Simulation summary

Q: What does rev-vdW-DF2 give for the band of the O-H stretch of weakly hydrogen-bonded OH bonded to Si (the higher in wavenumber of 2 such; one mode per cell) at the reacting site after the step Mg-O-H* + HfCl4 → Mg-O-HfCl3* + HCl (earlier: MgCp2 binds at O-H and loses Cp as CpH, then H2O replaces the grafted group's Cp with OH, releasing CpH) on Q³ α-cristobalite SiO2(101) surface (4.9 SiOH nm⁻²) (1.6 nm² cell) (remark: not checked against measurements; the product may have lower forms)?
A: The infrared intensity (per cell, field normal to the surface) is 3.8 km/mol.

Task: estimate the r²SCAN+rVV10 result for the band of the rock of CH2 bonded to C and N (mixed with the rock of CH3 bonded to C; the lower in wavenumber of 2 such; 2 modes per cell) at the reacting site after the step Ge-H* + Hf(NEtMe)4 → Ge-Hf(NEtMe)3* + HNEtMe on 2×1-reconstructed (100) face of germanium with one hydrogen atom chemisorbed on every dimer atom (1.3 nm² cell) (remark: not checked against measurements; the product may have lower forms).
Answer: infrared intensity (per cell, field normal to the surface) 0.5 km/mol

Q: What does r²SCAN+rVV10 give for the band of the symmetric Si-Cl stretch of Cl bonded to Si (mixed with the motion of the slab's own bonds; Ge-Si stretch of Si bonded to three Cl and Ge; the lower in wavenumber of 2 such; one mode per cell) at the reacting site after the step SiHCl3(g) → SiCl3* + H* (at the two atoms of one dimer (bare Si and bare Ge)) on clean 2×1-reconstructed Si(001) surface (2.4 nm² cell) (remark: not checked against measurements; the product may have lower forms; less sure, as it couples to atoms that were held)?
A: The infrared intensity (per cell, field normal to the surface) is 0.2 km/mol.

Task: estimate the PBEsol result for the band of the bend of OH bonded to two Hf (the highest in wavenumber of 3 such; one mode per cell) at the reacting site after the step O-H* + O-MoO2Cl* → (O)2MoO2* + HCl (earlier: MoO2Cl2 binds at O-H and loses Cl as HCl) on OH-terminated monoclinic HfO2(001) (7.6 bridging OH nm⁻²) (1.1 nm² cell) (remark: not checked against measurements; the product may have lower forms; rough, from few k-points).
Answer: infrared intensity (per cell, summed over both in-plane directions) 140 km/mol